r²SCAN ΔSCF on HSE06 geometries run on amorphous Al2O3 on amorphous InGaZnO4, Al atom (bonded to 4 O at 1.77 to 1.85 Å and 1 Cl at 2.36 Å; bonded to the added Cl; 0.3 Å into the amorphous InGaZnO4 from the interface) at an O vacancy with added 2 Cl (charge 0; 0.4 Å into the amorphous InGaZnO4 from the interface) in a stack (remark: atoms' shifts narrowly missed their lab check; one small model of the interface; includes a wider rearrangement of the stack; the frozen core made Al's shifts 12% off in test molecules; the band offset between the layers probably has the wrong sign) finished: core-level shift (CLS) of Al 2p from its mean binding energy inside the pristine (defect-free) amorphous Al₂O₃ = -0.38 eV
LAK with a full core hole on r²SCAN geometries run on amorphous InGaZnO_x (In/Ga/Zn molar ratio 3/2/1), O atom (neighbours Ga at 1.83 Å (which has 4 O), Zn at 1.94 Å (4 O), In at 2.35 Å (6 O), In at 2.50 Å (6 O); 2.53 Å from the defect) at an O vacancy (charge +2; the missing O was bonded to 2 In and 1 Ga; nearest metals Ga at 2.3 Å, In at 2.5 Å, In at 2.6 Å, Zn at 2.9 Å and In at 3.1 Å) (remark: such values missed their lab check; a learned potential made the glass) finished: O K-edge NEXAFS onset shift referenced to the same atom without the defect = -0.09 eV, O K-edge XAS centroid shift vs. the same atom in the defect-free structure = -0.17 eV
r²SCAN ΔSCF run on zinc-blende ZnSe (space group F-43m), antisite selenium on the zinc sublattice, charge +2, atom: Zn with 4 Se at 2.43 to 2.55 Å, 4.1 Å from the defect (remark: such values missed their lab check, which had only other elements) finished: Zn 2p core-level binding energy shift from the defect-free crystal = 0.71 eV, Zn 2p initial-state CLS vs. defect-free bulk = 0.77 eV, ΔEB(Zn 2p) due to final-state effects (vs. the pristine host) = -0.06 eV
HSE06 on r²SCAN+rVV10 geometries run on W-doped 2H-MoSe₂ (P63/mmc) with 4.17% of Mo sites substituted (6.7×10²⁰ cm⁻³), layered bulk, neutral dopants in a periodic supercell, undoped r2SCAN+rVV10 lattice parameters, without SOC (remark: not checked against measurements) finished: separation above the conduction band edge of the valley at 0.25 of the way from K to H, undoped host = 0.170 eV, doping-induced change in the energy of the electron valley at 0.25 along the K→H line above the conduction band edge = 0.003 eV, energy separation of the K valence valley below the VBM in the pristine host = 0.272 eV, change on doping in the depth of the valence valley at K below the valence band edge = -0.003 eV
harmonic transition-state theory on r²SCAN+rVV10//rev-vdW-DF2 run on reaction Ni(CH2CHCH2)(Cp)* → Ni(CH2CCH2)(Cp)* + H* on Ni-terminated δ-Ni2Si(100) (axes b < a < c) precovered with 22.9 Ni per nm², slab cell with a surface area of 1.05 nm² (remark: the same calculation in rev-vdW-DF2 missed its lab check on clean surfaces' barriers; may include the slab's own magnetism; an adsorbate's ring lies on the surface, and has nearly left its metal; an adsorbed state may be short-lived; the program warned about an electronic state; may be too fast, as any rise to the separated fragments isn't counted) finished: log₁₀ of the forward rate constant kf (s⁻¹) at 200 °C = 3.1, log₁₀ of the forward rate constant kf (s⁻¹) at 300 °C = 4.9, log₁₀ of the forward rate constant kf (s⁻¹) at 400 °C = 6.1
r²SCAN+rVV10//rev-vdW-DF2 run on the reaction cyclo[C(CH)CCCCH(O)]* → CHC(C)CH(O)CC* on Ir(100) (remark: not checked against measurements) finished: reaction energy with each species adsorbed separately = -0.30 eV
r²SCAN+rVV10//rev-vdW-DF2 run on CH₃CH₂O(ads) on Rh(111) precovered with cyclopentadienyl (Cp) groups at 1.9 per nm², slab cell with a surface area of 1.57 nm² (remark: the same calculation in rev-vdW-DF2 missed its lab check on clean surfaces; the slab's lower magnetic state isn't used; the clean surface's cell may differ in width) finished: E_ads − E_ads(clean surface), positive if weaker = 0.19 eV
optB88-vdW//rev-vdW-DF2 run on CH₄* on Al/Ru-terminated RuAl(110) (remark: the same calculation in rev-vdW-DF2 missed its lab check on binding energies) finished: G_ads (harmonic), 10 Pa, 200 °C = 0.63 eV, G_ads (harmonic), 10 Pa, 300 °C = 0.80 eV, G_ads (harmonic), 10 Pa, 400 °C = 0.96 eV
r2SCAN meta-GGA run on diamond cubic silicon (space group Fd-3m), substitutional zinc impurity next to a substitutional zinc impurity, N↑ − N↓ equivalent to 2 μB at q = 0 and 1 μB at q = -1 (remark: the spin is unsure; a lower electronic state was found; this method missed its lab check) finished: acceptor ionization energy (0/−) = 0.15 eV, (0/−) acceptor level below the conduction band = 0.62 eV
G0W0@ωB97X-D3(BJ)//ωB97X-D3(BJ) run on gaseous MgCp(SMe), name: (cyclopentadienyl)(methanethiolato)magnesium (remark: not checked against measurements) finished: IE of occupied level 14, numbered from the top with degenerate levels merged = 27.2 eV
dielectric-dependent range-separated hybrid r²SCAN run on indium adatom on free-standing single-layer 1T-PtSe₂ (remark: a charge is only barely stable; such values missed their lab check) finished: acceptor ionization energy (0/−) = 2.37 eV, (0/−) acceptor level below the conduction band = 0.10 eV, charge-state transition energy E(0/-1) on the absolute vacuum scale = -4.07 eV
HISS + one-dimensional multiphonon theory with HSE06 coupling run on IGZO (InGaZnO₄) (space group P2/m), gallium vacancy next to hafnium incorporated on the indium sublattice, cations ordered, In site with 6 O at a mean 2.19 Å, net moment 0 μB at charge +2 and 1 μB at charge +1, taken in its metastable configuration at charge +2 and at charge +1 (remark: the same atoms are lower as another defect; the spin is unsure; may be a broken-symmetry spin state; an unsure charge correction; from an extrapolated curve; such values missed their lab check badly, and real capture can be far faster) finished: direct multiphonon hole capture cross-section at room temperature, charge state +1 = 3e-18 cm²
DD-PBE0 on HSE06 geometries run on β-gallium(III) oxide (space group C2/m), strontium incorporated on the gallium sublattice, charge 0, spin 1/2, on the Ga site with 6 O at a mean 2.00 Å, about C1 symmetry, nucleus: O with 3 Ga at 1.86 to 2.05 Å, 2.38 Å from the atom with the most spin (remark: a lower, rearranged state exists) finished: isotropic hyperfine parameter a for ¹⁷O = -67.2 MHz, anisotropic ¹⁷O hyperfine coupling constant b (A∥ = a + 2b) = -48.4 MHz, nuclear quadrupole coupling constant of ¹⁷O = 2.96 MHz, Voronoi spin population of the atom = 0.292 electrons
rev-vdW-DF2 run on SiH₃Cl* dissociation into SiH₂Cl* and H* on Si-terminated Mo₃Si(110) with 7.4 preadsorbed Br atoms per nm², slab cell with a surface area of 1.35 nm² (remark: this method missed its lab check on clean surfaces' barriers; the layer rearranges into a higher form than its reference, and a lower one may exist; it binds differently on the clean surface) finished: transition-state destabilisation relative to the clean surface, both energies referenced to the gas (positive = less stable) = 2.00 eV
DD-PBE0 on r²SCAN+rVV10 geometries run on (Nd, Al) co-substituted perovskite CaTiO₃ (4 Nd on Ca sites and 4 Al on Ti sites per 8 formula units), one SQS supercell relaxed to zero stress, P1 symmetry (remark: not checked against measurements; 4f levels left out) finished: theoretical bandgap energy = 4.32 eV
RPBE at r²SCAN's lattice run on zincite (zinc oxide), zinc vacancy next to aluminum incorporated on the zinc sublattice, charge -1, C1 symmetry, local vibrational mode: the 2nd highest of 7 found about its light atoms, mainly a stretch of O-Al (remark: its lab check passed, but had no case like this; the defect has a further local mode, which wasn't calculated) finished: wave number within the harmonic approximation = 680 cm^-1
r2SCAN meta-GGA run on an extra Sn atom in amorphous LaAlO3, charge +2, mean over cells' lowest sites (remark: a learned potential made the glass) finished: q_Bader(Sn) = 1.33 e, total magnetic moment = 0.0 μB
one-shot HSE06 on r²SCAN+rVV10 orbitals and geometries run on free-standing (110) slab of tetragonal (P42/nmc) Hf₀.₅Zr₀.₅O₂ with 6 cation layers, indices in the a, b, c = 3.6, 3.6, 5.2 Å setting, Hf/Zr alternating plane by plane, after adsorption of 3 H₂O per side per 26 Å² cell (remark: the same calculation in r2SCAN+rVV10 missed its lab check; the bare film is only metastable) finished: integral adsorption energy per H₂O, starting from the uncovered film (negative for exothermic uptake) = -1.195 eV
r²SCAN molecular dynamics run on 1L-WSe₂, one impact of a neutral 25 eV Ar atom, 0 K slab, normal-incidence trajectory whose line lies 1.12 Å from Se at the top and 1.16 Å from W 1.7 Å under the top, taken at the projectile's force maximum (remark: one trajectory, not a mean) finished: force felt by the impacting particle = 27.0 eV/Å, internuclear distance between the projectile and the closest Se atom = 1.74 Å, depth of the incident particle beneath the highest host atom (negative when above) = -1.10 Å, kinetic energy of the projectile = 11.17 eV
rev-vdW-DF2//r²SCAN+rVV10 run on bare Co(0001), reaction OMe* + H* → MeOH (ligand's removal by adsorbed hydrogen; following MeOH → OMe* + H*), 0.84 nm² cell (remark: not checked against measurements) finished: E_act, greatest rise from an energy minimum to a first-order saddle point = 1.54 eV, reverse reaction barrier relative to the adsorbed product state = 0.79 eV, overall reaction barrier, maximum energy rise from any state to a subsequent state, including product desorption = 1.54 eV
r2SCAN meta-GGA run on amorphous Ga-Zn oxide (Ga:Zn = 2:1), Zn atom (with a share of the trapped electrons; neighbours O at 1.99, 2.03 and 2.10 Å; nearest metal Ga at 2.46 Å; 1.85 Å from the defect) at an O vacancy with one H 2.2 Å away (charge -1; as H on metal; the missing O was bonded to 2 Ga and 1 Zn; the metals nearest to the vacant site are Ga at 1.2 Å, Zn at 1.9 Å, Ga at 2.4 Å, Ga at 2.7 Å and Zn at 3.1 Å) (remark: not checked against measurements; a learned potential made the glass; metals trap two of the electrons; without the cell's charged background, about 0.2 eV higher per unit of positive charge; with the core hole its sign may differ) finished: initial-state contribution to the Zn 1s binding energy shift from the average over Zn atoms in the defect-free film = 0.46 eV, defect-induced initial-state shift in the Zn 1s binding energy of the same atom = 0.57 eV
RPBE + defect scattering theory run on Ni2Al3 (space group P-3m1), interstitial O next to a vacancy of Al, vacancy on the 2d Al site (remark: not checked against measurements; only metastable, as the same atoms are lower as a pair) finished: Δρ0,avg/c in the dilute limit = 29.3 μΩ cm per at.%
HSE06 hybrid DFT run on 4H-silicon carbide (space group P6₃mc), scandium incorporated on the silicon sublattice next to beryllium incorporated on the silicon sublattice, energetically preferred configuration in each charge state (remark: not checked against measurements) finished: lowest principal elastic dipole moment at charge -1 and EF = Ev (positive sign: defect expands the lattice) = -14.8 eV, elastic dipole tensor, middle principal component, q = -1, EF at VBM, positive if the defect expands the lattice = 11.1 eV, largest principal value of the elastic dipole tensor in charge state -1 with the Fermi level at the VBM (positive for lattice expansion) = 19.1 eV
HSE06 on r²SCAN geometries run on amorphous InGaZnO_x (In/Ga/Zn molar ratio 2/3/1), Zn atom (bonded to 4 O; 3.52 Å from the defect) at an O vacancy (charge 0; the missing O was bonded to 2 In and 2 Ga; nearest metals Ga at 1.6 Å, In at 2.0 Å, In at 2.2 Å, Ga at 2.2 Å and Zn at 3.5 Å) (remark: such values missed their lab check; a learned potential made the glass) finished: ⁶⁷Zn quadrupole coupling constant (C_Q) = 29.2 MHz
HISS run on zinc-blende indium phosphide, palladium incorporated on the indium sublattice, N↑ − N↓ equivalent to 2 μB at q = +1 and 3 μB at q = 0 (remark: the same atoms are lower as another defect; the spin is unsure; such values missed their lab check) finished: effective vibrational energy ħΩ of the charge +1 state along the +1/0 configuration coordinate = 15 meV, lattice relaxation energy in charge state 0, starting from the relaxed structure of charge state +1 = 0.17 eV, Huang-Rhys parameter for charge state 0, from the relaxed geometry of charge state +1 = 8.8, effective vibrational energy ħΩ of the charge 0 state along the +1/0 configuration coordinate = 17 meV, full width at half maximum of the emission band at 0 K for electron capture at charge +1 = 0.15 eV
r²SCAN on HSE06 geometries run on monoclinic hafnia, tin incorporated on the hafnium sublattice next to niobium incorporated on the hafnium sublattice, defect charge -2, electron spin 1/2, point symmetry ~C1 finished: N↑ − N↓ summed over all Hf atoms = 0.06 electrons, N↑ − N↓ summed over all Nb atoms = 0.74 electrons, N↑ − N↓ summed over all O atoms = 0.20 electrons, N↑ − N↓ summed over all Sn atoms = -0.01 electrons
LAK on r²SCAN geometries run on amorphous In-Ga-Zn oxide (In:Ga:Zn = 3:1:2), In atom (bonded to 6 O; 3.84 Å from the defect) at an O vacancy with one H 4.0 Å away (charge -1; as H on metal; the missing O was bonded to 2 In and 2 Zn; the metals nearest to the vacant site are In at 1.3 Å, In at 1.7 Å, In at 2.8 Å, Zn at 3.8 Å and Ga at 3.8 Å) (remark: such values missed their lab check, which had only other elements; a learned potential made the glass; metals trap two of the electrons, and in HSE06 such forms are almost never as stable as charge +1) finished: quadrupole coupling constant C_Q of ¹¹⁵In = -160 MHz
PBEsol on r²SCAN+rVV10 geometries run on MFM capacitor at 0 V (ferroelectric: Pca21 Hf₀.₅Zr₀.₅O₂ (111), both electrodes: Rh (111)), 6 cation planes thick, ordered alloy, fcc Rh strained to fit the film, abrupt single-domain model, polarization counted from cubic fluorite, with 1 O removed for each outermost cation at its top interface (remark: not checked against measurements) finished: difference in average electron barrier height of the two interfaces (polarization up minus down) = -0.21 eV, Eup − E_down per unit area = 0.39 J/m^2
PBEsol on HSE06 geometries run on hexagonal lanthana, cobalt incorporated on the lanthanum sublattice, charge state 0, S = 2, approximately Cs symmetry finished: N↑ − N↓ summed over all Co atoms = 2.83 electrons, N↑ − N↓ summed over all La atoms = 0.07 electrons, N↑ − N↓ summed over all O atoms = 1.10 electrons
PBEsol on r²SCAN geometries run on rhodium silicide (RhSi) (space group Pnma), iridium diffusion via vacancies, Ir on an Si site next to an Si vacancy, the lowest-energy complex having Ir shifted to Rh's site, axis order b < a < c, μ limits set by elemental references or spontaneous vacancies, other phases excluded (remark: the same calculation in r2SCAN missed its lab check; may not be converged with the cell's size; diffusion in real samples may be far faster) finished: activation energy for diffusion including vacancy formation in the rhodium-rich limit = 1.75 eV, activation energy for diffusion including vacancy formation in the silicon-rich limit = 3.52 eV
r2SCAN meta-GGA run on W at the fcc Cu Σ17(410)[001] symmetric tilt grain boundary, solute at its minimum-energy site, area per solute 0.79 nm² finished: closest W-Cu separation at the solute atom = 2.63 Å, Bader partial charge of the W impurity atom = 0.64 e, Hirshfeld magnetic moment of the W solute = 0.00 μB, site volume of the W solute from Voronoi tessellation = 14.6 Å^3
r²SCAN+rVV10 run on SiO₂(101) surface (α-cristobalite) bearing 4.9 OH/nm² as single silanols, reaction O-Sb(NMe2)2* + H2S → O-Sb(NMe2)(SH)* + HNMe2 (co-reactant's ligand exchange; following O-H* + Sb(NMe2)3 → O-Sb(NMe2)2* + HNMe2; the grafted Sb is bonded to one O of the surface), in-plane supercell area 1.63 nm² (remark: this method missed its lab check on barriers) finished: activation energy from the adsorbed state = 0.30 eV, TS energy vs. separated reactants = -0.15 eV, reverse reaction barrier relative to the adsorbed product state = 0.73 eV, overall reaction barrier, maximum energy rise from any state to a subsequent state, including product desorption = 0.47 eV